Calculated properties

Task: estimate the HSE06 result for an interstitial zirconium atom (Zr$_{i}$) in c-silicon (charge +2, spin 1, about C3v symmetry, nucleus: Si with 4 Si at 2.35 to 2.36 Å, 5.97 Å from the atom with the most spin, mean of 3 alike) (remark: the isotropic part lacks core polarization).
Answer: principal ²⁹Si hyperfine value (smallest in size) -5.34 MHz, principal ²⁹Si hyperfine value (middle in size) -5.38 MHz and principal ²⁹Si hyperfine value (largest in size) -6.23 MHz

Task: estimate the HSE06 result for a fluorine atom occupying a carbon lattice site next to a vacancy on the carbon sublattice (F$_{C}$–V$_{C}$) in 4H-silicon carbide (4H polytype, charge 0, spin 1/2, on the quasi-cubic site of C and the quasi-cubic site of C, about C1 symmetry, nucleus: Si with 3 C at 1.83 to 1.86 Å, with the most spin) (remark: the isotropic part lacks core polarization).
Answer: principal ²⁹Si hyperfine value (smallest in size) -250 MHz, principal ²⁹Si hyperfine value (middle in size) -251 MHz and principal ²⁹Si hyperfine value (largest in size) -434 MHz